Simulation summary

In6As2PSb3 (C2/m) / r2SCAN / polycrystalline longitudinal elastic wave velocity vl: 3.768 km/s / vt (polycrystal): 1.918 km/s / elastic Debye temperature θD: 218.4 K
Cu3Ir4Sn2 (P-3m1, #164), on the lattice of Cu3Ir4Ge2 / r²SCAN+SOC / density of states N(E) averaged over approximately EF ± 0.2 eV: 0.496 states/eV per atom
In3Ga3P4Sb2 (P3m1, #156), +3% shear strain between [11-20] and [1-100] / HISS+SOC (remark: doubtful: the result may have an error that comes from the set-up or the analysis) / E(ε) − E(0): 3.848 meV per atom / shear stress: 1.452 GPa
ScBrI2 (Cm, #8) / BEEF-vdW / min. optical phonon freq. at Γ (imag. as negative): 27.96 cm^-1
CaGeN (P4/nmm, #129), +2% uniaxial strain along [001] / SCAN / density of states N(E) averaged over approximately EF ± 0.2 eV: 0.164 states/eV per atom
BaPb2O3 (Immm, #71) / LDA / min. optical phonon freq. at Γ (imag. as negative): -218.4 cm^-1
RbTlCuAuI4 (C2, #5) / HSE12s (remark: without LO-TO splitting) / ω_max(Γ): 237 cm^-1
TaTiMo2 (C2/m) / optB88-vdW / atomic volume: 16 Å3/atom